crystal  space group  functional  effective mass of electrons [m_0]
CdZn4S2Te3  R3m  rVV10+U  0.09